Calculated properties

We ran RPBE//r²SCAN+rVV10 on the removal of one surface atom as AlH3(g) on initially bare NiAl(110), after adsorbing 4.3 H per nm² (0.92 nm² cell) (remark: not checked against measurements; an upper bound) and found that its ΔE_rem (minimum over sites found, any ligands supplied by the surface) is 4.01 eV.
We ran RPBE//r²SCAN+rVV10 on the removal of one surface atom as NO(g) on initially bare TiN(100), after adsorbing 22.4 O per nm² (0.71 nm² cell) (remark: not checked against measurements; a rebuilt layer, which a real surface needn't reach; an upper bound; the slab may be too thin) and found that its ΔE_rem (minimum over sites found, any ligands supplied by the surface) is 4.52 eV.
We ran r²SCAN+rVV10 on the removal of one surface atom as SiF4(g) on initially bare Si0.5Ge0.5(100), with buckled dimers (p(2×2)), after adsorbing 6.5 F per nm² (1.23 nm² cell) (remark: not checked against measurements; a rebuilt layer, which a real surface needn't reach; an upper bound; one random arrangement of the alloy) and found that its ΔE_rem (minimum over sites found, any ligands supplied by the surface) is 1.52 eV.
When the removal of one surface atom as AlF(g) on bare Al(100) following fluorine adsorption, 18.9 × 10¹⁴ cm⁻² F added (1.27 nm² cell) is calculated with r²SCAN+rVV10 (remark: not checked against measurements; a rebuilt layer, which a real surface needn't reach; an upper bound), the ΔE_rem (minimum over sites found, any ligands supplied by the surface) is 2.38 eV.
When the removal of one surface atom as HfBr4(g) on initially clean m-HfO2(001) after O → 2 Br exchange at 5.7 O/nm² (rearranged structure) (1.05 nm² cell) is calculated with rev-vdW-DF2//r²SCAN+rVV10 (remark: not checked against measurements; a rebuilt layer, which a real surface needn't reach; an upper bound), the ΔE_rem (minimum over sites found, any ligands supplied by the surface) is 2.18 eV.
When the removal of one surface atom as SiH4(g) on Si(100)-p(2×2) + 8.5 H/nm², adsorbed on the bare buckled-dimer surface (1.18 nm² cell) is calculated with HSE06//r²SCAN+rVV10 (remark: not checked against measurements; a rebuilt layer, which a real surface needn't reach; an upper bound), the ΔE_rem (minimum over sites found, any ligands supplied by the surface) is 4.39 eV.
When the removal of one surface atom as H2O(g) on HF-adsorbed β-Ga2O3(010) (rearranged, initially clean, 10.2 molecules/nm²) (1.37 nm² cell) is calculated with RPBE//r²SCAN+rVV10 (remark: not checked against measurements; a rebuilt layer, which a real surface needn't reach; an upper bound), the ΔE_rem (minimum over sites found, any ligands supplied by the surface) is 0.66 eV.
When the removal of one surface atom as H2O(g) on fluorinated rutile SnO2(110), with 4.7 terminal F and 4.7 bridging F per nm², after adsorbing 4.7 HF per nm² (1.29 nm² cell) is calculated with r²SCAN+rVV10 (remark: not checked against measurements; a rebuilt layer, which a real surface needn't reach; an upper bound; sensitive to the slab's thickness), the ΔE_rem (minimum over sites found, any ligands supplied by the surface) is 1.04 eV.
When the removal of one surface atom as AlF3(g) on AlN(0001) with 75% of the surface Al atoms terminated by NH2 and 25% by NH3, after replacement of 9.0 NH2/nm² with F (1.00 nm² cell) is calculated with rev-vdW-DF2//r²SCAN+rVV10 (remark: not checked against measurements; an upper bound; the polar slab has an unscreened field), the ΔE_rem (minimum over sites found, any ligands supplied by the surface) is 7.27 eV.
We ran RPBE//r²SCAN+rVV10 on the removal of one surface atom as Cu(g) on bare Cu(110) following sulfur adsorption, 5.6 × 10¹⁴ cm⁻² S added (0.72 nm² cell) (remark: not checked against measurements; an upper bound) and found that its ΔE_rem (minimum over sites found, any ligands supplied by the surface) is 3.02 eV.
We ran rev-vdW-DF2//r²SCAN+rVV10 on the removal of one surface atom as Ge(g) on initially bare Ge(100), with buckled dimers (p(2×2)), after adsorbing 3.1 N per nm² (1.28 nm² cell) (remark: not checked against measurements; a rebuilt layer, which a real surface needn't reach; an upper bound) and found that its ΔE_rem (minimum over sites found, any ligands supplied by the surface) is 4.56 eV.
When the removal of one surface atom as H2O(g) on reconstructed hydroxylated hexagonal La2O3(0001) with OH groups after adsorption of 6.7 HCl/nm² (1.20 nm² cell) is calculated with rev-vdW-DF2//r²SCAN+rVV10 (remark: not checked against measurements; a rebuilt layer, which a real surface needn't reach; an upper bound), the ΔE_rem (minimum over sites found, any ligands supplied by the surface) is 0.80 eV.
We ran HSE06//r²SCAN+rVV10 on the removal of one surface atom as H2O(g) on initially clean w-ZnO(10-10) with 8.9 × 10¹⁴ adsorbed H atoms/cm² (1.34 nm² cell) (remark: not checked against measurements; an upper bound) and found that its ΔE_rem (minimum over sites found, any ligands supplied by the surface) is 1.55 eV.
When the removal of one surface atom as Ir(g) on bare Ir(100) following hydrogen adsorption, 6.8 × 10¹⁴ cm⁻² H added (1.18 nm² cell) is calculated with r²SCAN+rVV10 (remark: not checked against measurements; an upper bound), the ΔE_rem (minimum over sites found, any ligands supplied by the surface) is 8.33 eV.
When the removal of one surface atom as AlBr3(g) on initially bare RuAl(110), after adsorbing 8.0 Br per nm² (1.00 nm² cell) is calculated with rev-vdW-DF2//r²SCAN+rVV10 (remark: not checked against measurements; an upper bound; r2SCAN+rVV10's magnetism here may be an artefact), the ΔE_rem (minimum over sites found, any ligands supplied by the surface) is 4.08 eV.
We ran RPBE//r²SCAN+rVV10 on the removal of one surface atom as H2O(g) on originally adsorbate-free (111) facet of bixbyite In2O3 after an uptake of 5.1 HF per nm² (1.78 nm² cell) (remark: not checked against measurements; a rebuilt layer, which a real surface needn't reach; an upper bound) and found that its ΔE_rem (minimum over sites found, any ligands supplied by the surface) is 0.38 eV.
When the removal of one surface atom as InH2(g) on InP (110) surface, bare before adsorption, with 12.2 × 10¹⁴ H atoms/cm² adsorbed (1.47 nm² cell) is calculated with HSE06//r²SCAN+rVV10 (remark: not checked against measurements; a rebuilt layer, which a real surface needn't reach; an upper bound), the ΔE_rem (minimum over sites found, any ligands supplied by the surface) is 3.60 eV.
We ran RPBE//r²SCAN+rVV10 on the removal of one surface atom as ZnBr2(g) on initially bare amorphous InGaZnO4, after adsorbing 3.4 HBr per nm² (1.16 nm² cell) (remark: not checked against measurements; a rebuilt layer, which a real surface needn't reach; an upper bound; one patch of a glass that a learned potential made) and found that its ΔE_rem (minimum over sites found, any ligands supplied by the surface) is 2.30 eV.
When the removal of one surface atom as H2O(g) on α-cristobalite SiO2(101) with an initial single-silanol density of 4.9 nm⁻², following HF adsorption at 0.6 nm⁻² (1.63 nm² cell) is calculated with HSE06//r²SCAN+rVV10 (remark: not checked against measurements; an upper bound), the ΔE_rem (minimum over sites found, any ligands supplied by the surface) is 0.55 eV.
We ran RPBE//r²SCAN+rVV10 on the removal of one surface atom as Mo(g) on bare Mo(100) following chlorine adsorption, 7.6 × 10¹⁴ cm⁻² Cl added (0.79 nm² cell) (remark: not checked against measurements; an upper bound; r2SCAN+rVV10's magnetism here may be an artefact) and found that its ΔE_rem (minimum over sites found, any ligands supplied by the surface) is 5.94 eV.
We ran HSE06//r²SCAN+rVV10 on the removal of one surface atom as ZrCl4(g) on HCl/m-ZrO2(-111) at a coverage of 5.3 HCl per nm², starting from the clean surface (1.33 nm² cell) (remark: not checked against measurements; a rebuilt layer, which a real surface needn't reach; an upper bound) and found that its ΔE_rem (minimum over sites found, any ligands supplied by the surface) is 4.74 eV.
We ran RPBE//r²SCAN+rVV10 on the removal of one surface atom as Ta(g) on initially bare cubic TaN(100), after replacing 10.4 N per nm² by O (0.77 nm² cell) (remark: not checked against measurements; a rebuilt layer, which a real surface needn't reach; an upper bound; the starting surface has a lower form) and found that its ΔE_rem (minimum over sites found, any ligands supplied by the surface) is 9.92 eV.
We ran r²SCAN+rVV10 on the removal of one surface atom as MoF6(g) on monolayer MoS2, after adsorbing 5.7 F per nm² (1.40 nm² cell) (remark: not checked against measurements; a rebuilt layer, which a real surface needn't reach; an upper bound; its electronic state is in doubt) and found that its ΔE_rem (minimum over sites found, any ligands supplied by the surface) is -1.04 eV.
When the removal of one surface atom as SiF4(g) on initially bare NiSi(010), in the setting Pnma, whose b is the shortest axis, after adsorbing 14.2 F per nm² (1.13 nm² cell) is calculated with rev-vdW-DF2//r²SCAN+rVV10 (remark: not checked against measurements; a rebuilt layer, which a real surface needn't reach; an upper bound; the starting surface has a lower form), the ΔE_rem (minimum over sites found, any ligands supplied by the surface) is 0.86 eV.
When the removal of one surface atom as YCl3(g) on previously bare (111) facet of bixbyite-phase Y2O3 on which O atoms at an areal density of 1.5 nm⁻² have each been replaced with 2 Cl (1.94 nm² cell) is calculated with RPBE//r²SCAN+rVV10 (remark: not checked against measurements; an upper bound), the ΔE_rem (minimum over sites found, any ligands supplied by the surface) is 5.74 eV.
When the removal of one surface atom as NH3(g) on a-Si3N4 with mixed NH2/NH termination (restructured, HCl uptake of 0.9 molecules nm⁻²) (1.16 nm² cell) is calculated with RPBE//r²SCAN+rVV10 (remark: not checked against measurements; a rebuilt layer, which a real surface needn't reach; an upper bound; one patch of a glass that a learned potential made), the ΔE_rem (minimum over sites found, any ligands supplied by the surface) is 2.31 eV.
We ran r²SCAN+rVV10 on the removal of one surface atom as RuBr4(g) on initially bare Ru(0001), after adsorbing 5.3 Br per nm² (0.76 nm² cell) (remark: not checked against measurements; an upper bound) and found that its ΔE_rem (minimum over sites found, any ligands supplied by the surface) is 11.82 eV.
When the removal of one surface atom as SiH3(g) on 4H-SiC(0001), with one H on each top Si atom, after adsorbing 8.1 H per nm² (0.98 nm² cell) is calculated with r²SCAN+rVV10 (remark: not checked against measurements; a rebuilt layer, which a real surface needn't reach; an upper bound; on the hexagonally stacked one of this polytype's two terraces), the ΔE_rem (minimum over sites found, any ligands supplied by the surface) is 3.15 eV.
We ran HSE06//r²SCAN+rVV10 on the removal of one surface atom as GaF3(g) on GaN(0001) with 75% of the surface Ga atoms terminated by OH and 25% by H2O, after replacement of 5.7 OH/nm² with F (1.05 nm² cell) (remark: not checked against measurements; an upper bound; the polar slab has an unscreened field; the starting surface has a lower form) and found that its ΔE_rem (minimum over sites found, any ligands supplied by the surface) is 6.11 eV.
When the removal of one surface atom as TiF4(g) on OH-covered anatase TiO2(001) with 4.7 nm⁻² on-top OH, after one-for-one F-for-OH exchange of 3.1 OH nm⁻² (1.28 nm² cell) is calculated with r²SCAN+rVV10 (remark: not checked against measurements; a rebuilt layer, which a real surface needn't reach; an upper bound), the ΔE_rem (minimum over sites found, any ligands supplied by the surface) is 6.26 eV.